Calculated properties

Q: What does DFT-LDA give for MgCd2Zn3O6 (P3m1, #156) ((0001) biaxial strain, ε = +1%) (remark: doubtful: the gap is so narrow that the bands may be inverted)?
A: The hole effective mass (harmonic mean over directions) is 0.431 m_e.